{"compound": "Ag2Mg2Sr3P4", "space_group": "P-3m1", "method": "PET-MAD-S 1.6 (machine-learned potential)", "elastic stiffness constant C44 [GPa]": 38.72, "isotropic Poisson ratio (VRH)": 0.211, "speed of sound (longitudinal, polycrystalline) [km s⁻¹]": 5.127, "speed of sound (shear waves, polycrystal) [km s⁻¹]": 3.104, "elastic Debye temperature θD [K]": 357.4}
{"compound": "TeO3", "space_group": "R-3c", "method": "PET-MAD-S 1.6 (machine-learned potential)", "elastic stiffness constant C44 [GPa]": 168.4, "isotropic Poisson ratio (VRH)": 0.135, "speed of sound (longitudinal, polycrystalline) [km s⁻¹]": 6.394, "speed of sound (shear waves, polycrystal) [km s⁻¹]": 4.155, "elastic Debye temperature θD [K]": 600.1}